[rev-vdW-DF2] CHOH* → COH* + H* on Si-terminated ZrSi2(021) (c < a < b): stretched C-H bond length in the TS geometry (bond breaking) = 1.60 Å, TS imaginary mode frequency with a frozen slab (absolute value) = 1148 1/cm, total net Bader charge of the adsorbed species in the TS geometry = -1.39 e, ZPVE correction to the forward barrier height = -0.17 eV
[rev-vdW-DF2] cleavage of hydrogen from surface-bound CH2N, with HCN and H both staying adsorbed, on NiAl(100) terminated by aluminum (remark: the barrier may be too low, as DFT didn't follow the whole path): stretched C-H bond length in the TS geometry (bond breaking) = 1.96 Å, TS imaginary mode frequency with a frozen slab (absolute value) = 396 1/cm, total net Bader charge of the adsorbed species in the TS geometry = -2.37 e, ZPVE correction to the forward barrier height = -0.16 eV
[rev-vdW-DF2] the reaction Ru(C2H5)Cp(CO)2* → Ru(cyclo[CCHCHCHCH])(C2H5)(CO)2* + H* on Ru(10-15) precovered with 1.8 (Cp) per nm², 1.69 nm² cell: stretched C-H bond length in the TS geometry (bond breaking) = 1.39 Å, TS imaginary mode frequency with a frozen slab (absolute value) = 582 1/cm, total net Bader charge of the adsorbed species in the TS geometry = -1.35 e, ZPVE correction to the forward barrier height = -0.17 eV
[rev-vdW-DF2] the reaction ScCp2Cl* → Sc(cyclo[CCHCHCHCH])CpCl* + H* on Al/Sc-terminated Al3Sc(111) precovered with 5.4 C2H5 per nm², 2.03 nm² cell (remark: the barrier may be too high, as the path starts above the reactants' lowest state): stretched C-H bond length in the TS geometry (bond breaking) = 1.50 Å, TS imaginary mode frequency with a frozen slab (absolute value) = 889 1/cm, total net Bader charge of the adsorbed species in the TS geometry = -1.06 e, ZPVE correction to the forward barrier height = -0.20 eV
[rev-vdW-DF2] dissociation of adsorbed CH3CH2OH into CH2CH2OH* and H* on Rh(111) bearing 1.3 hexafluoroacetylacetonate per nm², 1.57 nm² cell, hfac: hexafluoroacetylacetonate: stretched C-H bond length in the TS geometry (bond breaking) = 1.55 Å, TS imaginary mode frequency with a frozen slab (absolute value) = 874 1/cm, total net Bader charge of the adsorbed species in the TS geometry = 0.12 e, ZPVE correction to the forward barrier height = -0.16 eV
[rev-vdW-DF2] reaction Mo(C6H6)2* → Mo(cyclo[CCHCHCHCHCH])(C6H6)* + H* on the (321) surface of Mo precovered with 6.6 CO per square nanometre, slab area 1.67 × 10⁻¹⁴ cm² per cell: stretched C-H bond length in the TS geometry (bond breaking) = 1.45 Å, TS imaginary mode frequency with a frozen slab (absolute value) = 998 1/cm, total net Bader charge of the adsorbed species in the TS geometry = -1.27 e, ZPVE correction to the forward barrier height = -0.14 eV
[rev-vdW-DF2] decomposition of surface-bound Ir(CH2CHCH2)(CO)3 to surface-bound Ir(CH2CCH2)(CO)3 and H on Ir(111) with 3.1 coadsorbed CH2CHCH2 per nm², slab area 1.61 × 10⁻¹⁴ cm² per cell (remark: the barrier may be far too high, as the path may not begin at the reactant's lowest pose): stretched C-H bond length in the TS geometry (bond breaking) = 1.43 Å, TS imaginary mode frequency with a frozen slab (absolute value) = 430 1/cm, total net Bader charge of the adsorbed species in the TS geometry = -0.69 e, ZPVE correction to the forward barrier height = -0.15 eV
[rev-vdW-DF2] CH3CH(CH3)NCHCNC(CH3)CH3* → CH3CH(CH2)NCHCNC(CH3)CH3* + H* on Co/Si-terminated CoSi2(110): stretched C-H bond length in the TS geometry (bond breaking) = 1.53 Å, TS imaginary mode frequency with a frozen slab (absolute value) = 869 1/cm, total net Bader charge of the adsorbed species in the TS geometry = -1.90 e, ZPVE correction to the forward barrier height = -0.13 eV
[rev-vdW-DF2] reaction Rh(CH2CHCH2)(CO)2* → Rh(CH2CHCH)(CO)2* + H* on Si-terminated MnP-type RhSi(011) (axes b < a < c) precovered with 3.8 N(CH3)2 per nm², slab area 1.58 × 10⁻¹⁴ cm² per cell: stretched C-H bond length in the TS geometry (bond breaking) = 1.44 Å, TS imaginary mode frequency with a frozen slab (absolute value) = 1202 1/cm, total net Bader charge of the adsorbed species in the TS geometry = -1.40 e, ZPVE correction to the forward barrier height = -0.24 eV
[rev-vdW-DF2] the reaction Co(iPr-dad)2* → Co(CH3CH(CH3)NCHCNCH(CH3)CH3)(iPr-dad)* + H* on Co/Si-terminated CoSi(100) precovered with 14.1 Si per nm², 1.56 nm² cell, iPr-dad: 1,4-diisopropyl-1,4-diazabutadiene (remark: the surface itself rearranges): stretched C-H bond length in the TS geometry (bond breaking) = 1.61 Å, TS imaginary mode frequency with a frozen slab (absolute value) = 709 1/cm, total net Bader charge of the adsorbed species in the TS geometry = -0.71 e, ZPVE correction to the forward barrier height = -0.16 eV